Simulation summary

TiMoN2 (P-3m1), +1% biaxial strain in the (0001) plane
functional: DFT-r2SCAN
⟨v$_F$⟩: 3.425 10⁵ m/s
E$_{strain}$: 3.524 meV/atom
direction-averaged in-plane stress σ$_{ip}$ (positive for tension): 6.100 GPa

AlCuPt$_2$ (P4/mmm), uniaxially strained by +3.6% along [001], zero transverse strain
functional: DFT (LDA)
remark: doubtful
⟨v$_F$⟩: 5.501 10⁵ m/s

hcp rhenium, uniaxial strain ∥ [1$\bar{1}$00]: -1.6%
functional: DFT-PBE
remark: doubtful
⟨v$_F$⟩: 5.038 10⁵ m/s

ordered Ta$_{0.5}$Nb$_{0.5}$P (Pmm2)
functional: DFT-PBEsol
remark: doubtful
⟨v$_F$⟩: 3.442 10⁵ m/s

Ag (silver)
functional: optB86b-vdW
⟨v$_F$⟩: 14.13 10⁵ m/s
modulus of rigidity (Hill average): 31.87 GPa
isotropic Young's modulus in the Voigt–Reuss–Hill (VRH) scheme: 87.01 GPa
c$_{11}$: 129.9 GPa
c$_{12}$: 96.38 GPa
c$_{44}$: 48.90 GPa
measured: shear modulus = 30 GPa (bulk), Young's modulus = 75.8 GPa (298 K), C11 = 124 GPa (A1, single crystal, 298 K, adiabatic), C12 = 93.4 GPa (fcc, 298 K), C44 = 46 GPa (fcc, single crystal)

ordered Zr$_{0.5}$Hf$_{0.5}$Si (Pmmm), in the ZrTiSi$_2$ lattice
functional: PW91
⟨v$_F$⟩: 5.523 10⁵ m/s

AlAsBiP (Pmm2), at p = 2 GPa
functional: DFT-PBE
⟨v$_F$⟩: 5.633 10⁵ m/s

Ge$_2$HfSi (R3m)
functional: DFT-PBE
⟨v$_F$⟩: 2.046 10⁵ m/s

NbRu (P4/mmm), at 5 GPa
functional: DFT-PBE
⟨v$_F$⟩: 4.764 10⁵ m/s

delta-tantalum nitride (Fm$\bar{3}$m)
functional: MS2
remark: doubtful
⟨v$_F$⟩: 9.784 10⁵ m/s

Al$_2$Ni (P$\bar{3}$m1), uniaxially strained by -2.4% along [0001], zero transverse strain
functional: optB88-vdW
remark: doubtful
⟨v$_F$⟩: 6.019 10⁵ m/s

CrB-type calcium monosilicide, at p = 8 GPa
functional: DFT-PBEsol
remark: doubtful
⟨v$_F$⟩: 3.398 10⁵ m/s

HfTiGe2 (Amm2), +3% biaxial strain in the (001) plane, other dimensions held
functional: DFT-PBE
remark: doubtful
⟨v$_F$⟩: 3.706 10⁵ m/s

LaO (lanthanum monoxide) (Fm$\bar{3}$m)
functional: DFT-PBEsol
⟨v$_F$⟩: 7.187 10⁵ m/s

ordered W$_{0.5}$Mo$_{0.5}$N (P3m1), under biaxial strain of +2% in the (10$\bar{1}$0) plane
functional: DFT-PBEsol
remark: doubtful
⟨v$_F$⟩: 3.488 10⁵ m/s

Fe3Ag (Pm-3m)
functional: DFT (LDA)
remark: doubtful
⟨v$_F$⟩: 2.715 10⁵ m/s

MoC (Fm-3m), on the lattice of VC
functional: AM05
remark: doubtful
⟨v$_F$⟩: 7.271 10⁵ m/s

CuAlO$_2$ (copper aluminum oxide) (P3m1)
functional: DFT-r2SCAN
⟨v$_F$⟩: 1.149 10⁵ m/s

Ge$_2$TaTi (Cmmm), at p = 5 GPa
functional: DFT-r2SCAN
remark: doubtful
⟨v$_F$⟩: 4.644 10⁵ m/s

CdMnO2 (R-3m)
functional: AM05
⟨v$_F$⟩: 2.423 10⁵ m/s
highest spin moment of any atom: 4.113 Bohr magnetons

Au (gold)
functional: WC+SOC
⟨v$_F$⟩: 12.79 10⁵ m/s

In$_3$Pd (Pm$\bar{3}$m), in the PdCd$_3$ lattice
functional: LAK
⟨v$_F$⟩: 11.57 10⁵ m/s

C$_2$TaV (P$\bar{6}$m2)
functional: RPBE
remark: doubtful
⟨v$_F$⟩: 3.459 10⁵ m/s

ZrN (zirconium nitride) (P6$_3$/mmc), under biaxial strain of -1.5% in the (11$\bar{2}$0) plane
functional: DFT (LDA)
remark: doubtful
⟨v$_F$⟩: 4.956 10⁵ m/s